Computed values

* hydrogen interstitial near the heterointerface of an amorphous Al2O3 film on amorphous SiO2, amorphous SiO2 layer, 3.6 Å away from interface 1, bonded to 1 oxygen when the charge is +1 and to 1 silicon when it is -1: r²SCAN (remark: one site in one model; one charge is only metastable; its depth differs with its charge; the same calculation in HSE06 missed its lab check) transition level above valence band of amorphous Al2O3 (+1/0) 4.45 eV